First-principles data

[DD-r2SCAN] monoclinic HfO2, niobium-vacancy pair (NbHf–VO), oxygen site having 3 hafnium neighbours, mean distance 2.08 Å, excess of spin-up over spin-down worth 0 μB at charge +3 and 1 μB at charge +2 (remark: the pair isn't bound at some charges; from an extrapolated curve; such barriers missed their lab check, and real ones can be far lower): classical barrier for electron capture at charge state +3 (configuration-coordinate diagram) = 1.07 eV